DFT results

4H-SiC [P63mc], Pt migration by the interstitial mechanism, path: the lowest for long-range travel within one plane, charge 0 | HSE06 hybrid DFT (remark: not checked against measurements) | E_m: 0.94 eV | volume of migration, defined as +∂E_m/∂p: 1.4 Å^3 | strain derivative of the migration barrier for biaxial strain in the (001) plane (tensile positive): -6 meV/% | minimum strain derivative of the migration barrier over orientations, uniaxial stress along [100] (tensile strain positive): -74 meV/% | highest change in migration barrier per unit tensile strain over all orientations, uniaxial stress along [100]: 124 meV/%